When rhombohedral BiSbAs₂ (R3m) (uniaxially strained by +1% along [1-100], zero transverse strain) is calculated with rVV10 (remark: doubtful), the average Fermi velocity is 4.759 10⁵ m/s.
We ran HSE on cubic potassium sodium arsenide K₂NaAs (F-43m) and found that its atomic volume is 29 Å³/atom.
When orthorhombic platinum germanide PtGe₂ (Pnnm) (+2% equibiaxial strain in (001), other strain components zero) is calculated with GGA-PBEsol (remark: without LO-TO splitting), the highest phonon wavenumber at q = 0 (without LO–TO splitting) is 235 cm^-1.
We ran HSE on tetragonal Co₂IrAl₃ intermetallic (P4/mmm) and found that its electronic density of states near the Fermi level (within about 0.2 eV) is 0.213 states/eV per atom, its spin polarisation near the Fermi level is 17.23 %, its G_H is 120.0 GPa, its Young's modulus (Voigt–Reuss–Hill average) is 294.9 GPa, its C11 is 345.9 GPa and its C12 is 120.0 GPa.
When Ta2Cu2Si2AsP (P4mm) (on the lattice of Zr2Cu2Si2AsP) is calculated with LAK, the electronic density of states near the Fermi level (within about 0.2 eV) is 0.385 states/eV per atom.
When hexagonal magnesium zinc oxide Mg₅ZnO₆ (P-6m2) (pressure: 2 GPa) is calculated with r²SCAN, the calculated VBM–CBM gap is 3.3 eV.
We ran rVV10 on trigonal Ir₄SO₃Cl₄ (P3m1) (remark: doubtful: the cell and its end members may not have kept one structure) and found that its mixing energy relative to IrSCl and IrOCl in the P3m1 structure is 13.77 meV per atom.
We ran r²SCAN on cubic HfNiCuIn intermetallic (F-43m) and found that its mass per unit volume is 11.15 g/cm3, its average nearest-neighbor distance ⟨d_NN⟩ is 2.719 angstrom, its cell parameter a is 6.280 angstrom and its ⟨d⟩ from the Ni site to its 8 NNs is 2.719 angstrom.
When rhombohedral Ca₂Ni₃Sn intermetallic (R-3m) is calculated with HISS+SOC, the electronic density of states near the Fermi level (within about 0.2 eV) is 0.270 states/eV per atom.
When rhombohedral gold cobalt sulfide AuCoS₂ (R-3m) is calculated with optB88-vdW, the largest normal-mode wavenumber at the simulation cell's Brillouin-zone center is 418.8 cm^-1.
We ran r2SCAN+SOC on tetragonal AgZr₂Sn intermetallic (I4/mmm) and found that its calculated VBM–CBM gap is 0.0 eV.
When tetragonal MgAlGaSnAs₄ (I-4) is calculated with HSE, the formation energy is -0.5 eV per atom.
We ran r²SCAN on trigonal barium yttrium zinc germanide BaYZn₂Ge₂ (P-3m1) and found that its mass per unit volume is 5.883 g/cm3, its average nearest-neighbor distance ⟨d_NN⟩ is 2.747 angstrom, its cell parameter a is 4.254 angstrom and its ⟨d⟩ from the Y site to its 12 NNs is 3.136 angstrom.
We ran HSE on cubic LiAsF₆ (Fm-3m) and found that its atomic volume is 14 Å³/atom.
When trigonal BaZrSb₂O₈ (P-3m1) is calculated with SevenNet-l3i5 (machine-learned potential) (remark: without LO-TO splitting), the highest phonon wavenumber at q = 0 (without LO–TO splitting) is 879 cm^-1.
We ran MEAM (force field) on L12 TiCo3 (Pm-3m) (+1.5% biaxial strain in the (001) plane, other dimensions held) and found that its lowest q = 0 optical phonon frequency ν_opt (minus sign if imaginary) is 164.8 cm^-1.
When trigonal magnesium lanthanum arsenide Mg₂LaAs₂ (P-3m1) is calculated with DFT-LDA, the atomic volume is 23 Å³/atom.
When trigonal V₂TiS₅Te (P3m1) is calculated with r2SCAN+rVV10, the atomic volume is 19 Å³/atom.
When tetragonal zirconium titanium nitride ZrTiN₂ (P4/mmm) is calculated with DFT-LDA, the formation energy is -2.1 eV per atom.
When orthorhombic Cs₂GeP₂ (Ibam) is calculated with GGA-PBEsol, the total (electronic + ionic) dielectric constant is 11.
When tetragonal TaVIr₆Al₄ intermetallic (I4/mmm) (uniaxially strained by +2.4% along [001]) is calculated with GGA-PBEsol, the cell parameter a is 4.043 angstrom, the unit cell dimension c is 20.41 angstrom, the mass per unit volume is 14.87 g/cm3, the average nearest-neighbor distance ⟨d_NN⟩ is 2.615 angstrom, the shortest center-to-vertex distance in the Al coordination polyhedron is 2.589 angstrom and the d_max from Al to its first coordination shell is 2.595 angstrom.
We ran PET-MAD-S 1.6 (machine-learned potential) on rhombohedral YPd₂Al intermetallic (R-3m) (remark: without LO-TO splitting) and found that its highest phonon wavenumber at q = 0 (without LO–TO splitting) is 296 cm^-1.
When triclinic zinc mercury indium fluoride ZnHgIn₂F₁₀ (P-1) is calculated with r²SCAN, the electron band mass is 0.48 m_0.
When BeNaAgSiSe4 (I-4) is calculated with r2SCAN+D4, the electron band mass is 0.19 m_0.